First-principles data

According to r2SCAN+rVV10, NbCsBr6 [C2/c] has a mean Bader basin volume (Cs) of 36.8 Å³, a mean Bader basin volume (Nb) of 12.1 Å³ and a mean Bader basin volume (Br) of 35.1 Å³.